Simulation summary

r2SCAN meta-GGA gives the (100) surface of NpPd3 (Pm-3m) (ending in NpPd over 2 Pd) a vacuum work function of 3.27 eV.
r2SCAN meta-GGA predicts that Al₃C₄Zr₂(0001) (P6₃/mmc, #194) (terminated by AlC over Al) has a vacuum work function of 4.34 eV.
r2SCAN meta-GGA gives Ge₇Si₂₅(001) (P1, #1) (terminated by Ge₃Si over GeSi₃) a vacuum work function of 4.77 eV.
r2SCAN meta-GGA gives the (110) surface of ZrNi4Ag (F-43m) (ending in 2 Ni over ZrNi2Ag) a vacuum work function of 4.18 eV.